Calculated properties

* Ta-substituted cubic SrTiO3 (Pm-3m) ([Ta] = 1.0×10²¹ cm⁻³, 6.25% of Ti sites), periodically repeated neutral dopants, lattice constants fixed at the undoped r2SCAN values, no SOC: TASK on r2SCAN geometries (remark: the same calculation in HSE06 missed its lab check; forms that distort the whole host were lower) optical effective mass (undoped host with as many electrons in rigid bands) 0.761 m_e, unscreened plasma energy (undoped host with as many electrons in rigid bands) 1.38 eV
* GaAlAs2 (P-4m2) with Te on 3.12% of the As sites (6.8×10²⁰ cm⁻³), ordered alloy, periodic array of neutral dopants, at the undoped r2SCAN lattice, no spin-orbit coupling: TASK on r2SCAN geometries (remark: the same calculation in HSE06 missed its lab check; the sampled k-points may miss some valleys) optical effective mass (undoped host with as many electrons in jellium) 0.337 m_e, unscreened plasma energy (undoped host with as many electrons in jellium) 1.67 eV
* Y-substituted cubic SrTiO3 (Pm-3m) ([Y] = 2.1×10²¹ cm⁻³, 12.5% of Sr sites), periodically repeated neutral dopants, lattice constants fixed at the undoped r2SCAN values, no SOC: TASK on r2SCAN geometries (remark: the same calculation in HSE06 missed its lab check; forms that distort the whole host were lower) optical effective mass (undoped host with as many electrons in rigid bands) 0.803 m_e, unscreened plasma energy (undoped host with as many electrons in rigid bands) 1.90 eV
* Mo-site-doped 2H-MoSe2 (P63/mmc) with an atomic ratio Ti/(Mo + Ti) of 4.17% (6.7×10²⁰ cm⁻³), layered bulk, neutral dopants in a periodic supercell, undoped r2SCAN+rVV10 lattice parameters, without SOC: r2SCAN on r2SCAN+rVV10 geometries (remark: the same calculation in HSE06 missed its lab check) optical effective mass (undoped host with as many holes in rigid bands) 1.00 m_e, unscreened plasma energy (undoped host with as many holes in rigid bands) 1.36 eV
* AlP (space group F-43m) doped with 7.6×10²⁰ cm⁻³ Cd occupying 3.12% of the Al sublattice, periodically repeated neutral dopants, lattice constants fixed at the undoped r2SCAN values, no SOC: TASK on r2SCAN geometries (remark: the same calculation in HSE06 missed its lab check) optical effective mass (undoped host with as many holes in rigid bands) 0.631 m_e, unscreened plasma energy (undoped host with as many holes in rigid bands) 1.29 eV